DFT results

## Cr3Si-type Mo3Be
PBE results
E_f: 0.00 eV/atom

## Rb2AuNbS4 (P21/m)
an optimally tuned hybrid (PBE-based) results
tuned short-range Hartree–Fock exchange fraction: 23.3 %
spread Ω of the Wannier function used in the optimal tuning: 2.52 Å²

## YbTiN2 (R-3m)
r2SCAN results
E_f: -1.81 eV/atom

## KLaGe4 (P-3m1)
r2SCAN results
volume per atom: 26.1 A^3/atom

## PtTe2Br6 (P-1)
HSE06 results
computed VBM–CBM gap: 2.11 eV

## K2PtF6 (P-3m1)
HSE06 results
computed direct gap E_g^dir: 4.87 eV

## Cs2SiP2 (Ibam)
r2SCAN results
high-frequency dielectric constant ε_∞ (r2SCAN): 5.21

## Zr2N2ICl (P2/m)
HSE06 with spin-orbit coupling results
ΔE_g (smallest vertical gap minus band gap, HSE06 with SOC): 0.88 eV
HSE06 band gap reduction due to spin-orbit coupling: 0.11 eV

## CsCaSb (P4/nmm)
r2SCAN+rVV10 results
E_f: -1.03 eV/atom

## MgZnTiO4 (Imma)
HSE06 results
computed VBM–CBM gap: 3.98 eV

## ordered KBr0.5Cl2.5 (P21/m)
r2SCAN+rVV10 results
E_f: -1.27 eV/atom

## InTeCl (Pm)
derived from perturbation theory for the dielectric response (r2SCAN) results
in-plane optical anisotropy Δn: 0.323

## Sc2PtAg (Fm-3m), wavelength: 633, thickness: 10
PBEsol, for the best-conducting or the mean polarisation results
remark: above a zero of ε1 at 2.26 eV that is too damped to count
lowest plasmon energy for the most conductive or the average polarisation: 11.70 eV

## Ca4AsCl5 (Cmmm)
an independent-particle absorption spectrum (r2SCAN, shifted to HSE06's gap) results
refractive-index anisotropy at 589 nm: 0.030
refractive index at 589 nm: 1.98
computed absorption onset relative to the band gap: 0.20 eV

## SrBrO2(ClO2) (Cm)
r2SCAN results
total (electronic + ionic) dielectric constant: 6.3

## PbSeO3 (R3m)
HSE06 results
computed direct gap E_g^dir: 3.43 eV
lab value: PbSeO3 (P21/m): band gap = 3.17 eV

## Ba2CuPdF2 (R3m)
r2SCAN results
volume per atom: 22.7 A^3/atom

## Cu4CdSeI4 (I-4m2)
HSE06+D3 results
computed direct gap E_g^dir: 1.74 eV
ρ: 6.07 g/cm3
energy relative to the most stable decomposition products: 36 meV atom⁻¹

## ScHfNiRh5 (P4/mmm)
r2SCAN results
remark: the magnetic order is undecided
maximum local magnetic moment: 0.23 Bohr magnetons
saturation magnetisation μ_0M_s: 0.03 T
modulus of the electron spin polarization P(E_F): 1 %
FM stabilisation energy against the most favourable competing order: 1.8 meV per magnetic atom

## Ba2PbHfO6 (R-3), window: 600 1400
PBEsol results
position of the strongest Raman peak between 600 and 1400 cm⁻¹: 728 cm⁻¹
differential Raman cross-section per unit volume of the most intense peak between 600 and 1400 cm⁻¹: 1676.7 10⁻⁹ per cm and steradian
total Raman scattering efficiency in the 600–1400 cm⁻¹ range (excluding LO modes): 1676.7 10⁻⁹ per cm and steradian
integrated intensity of the strongest Raman peak between 600 and 1400 cm⁻¹ relative to the whole spectrum: 71 %
maximum zone-center phonon frequency without the nonanalytic correction: 728 cm⁻¹

## MoSI (F-43m)
r2SCAN results
remark: without LO-TO splitting
ω_max(Γ): 451 cm⁻¹

## K3SBr (Pm-3m)
HSE06 results
computed VBM–CBM gap: 2.67 eV

## Li4(O2)F3 (R-3m)
r2SCAN results
remark: the magnetic order is undecided
total magnetic moment per atom: 0.11 μB per atom

## Ba2InGaO5 (Imma)
r2SCAN results
ratio of the largest to the smallest principal lattice thermal conductivity at 300 K calculated with r2SCAN: 1.9
smallest principal value of the lattice thermal conductivity tensor at 300 K calculated with the r²SCAN functional: 1.28 W/m·K
average frequency-normalised phonon broadening at 300 K at the r2SCAN level: 5.3 %
r2SCAN Boltzmann-transport lattice thermal conductivity κ_l along the best-conducting direction at 300 K: 2.43 W/m·K
r2SCAN BTE mean free path Λ_50 at 50% thermal conductivity accumulation at 300 K: 2.6 nm
lattice contribution to the thermal conductivity at 300 K (directional average, single isotope per element, r2SCAN + BTE): 1.73 W/m·K

## Th2PtSi3 (Imm2)
r2SCAN results
ρ: 9.83 g/cm3
energy relative to the most stable decomposition products: -35 meV atom⁻¹
crystal binding energy relative to isolated atoms: 6.31 eV/atom
total density of states (TDOS) at E_F: 0.34 per eV per atom

## Mg3Ag12Cd3Al2 (R-3m)
r2SCAN results
computed VBM–CBM gap: 0.00 eV

## CsZnAs (P63/mmc)
r2SCAN+rVV10 results
volume per atom: 30.1 A^3/atom

## NaAl2B4 (Immm)
PBEsol results
E_f: 0.06 eV/atom

## Cs3Cd2I2Br5 (I4/mmm)
r2SCAN+rVV10 results
pressure coefficient of the mean refractive index: 25.63 10⁻³ per GPa
highest photoelastic stress coefficient: 12.62 per TPa
maximum M_2 (longitudinal acoustic mode): 32.5 10⁻¹⁵ s³/kg
highest value of the Brillouin figure n⁷p²/(ρv): 243.8 10⁻⁹ m² s/kg

## La2TeF4 (R-3m)
r2SCAN results
remark: without LO-TO splitting
ω_max(Γ): 341 cm⁻¹

## rock-salt PbTe (Fm-3m)
HSE06 with spin-orbit coupling results
SOC-included electronic gap at the HSE06 level: 0.19 eV
E_inv (HSE06, negative for inverted bands): 0.19 eV

## MgPd2In2 (P-3m1)
r2SCAN+rVV10 results
width of the photon-energy range with indefinite permittivity: 0.00 eV
C*_ab: 11
lightness index L*: 70
colour coordinate a*: 5
b*: -10
smallest principal value of ħω_p: 6.56 eV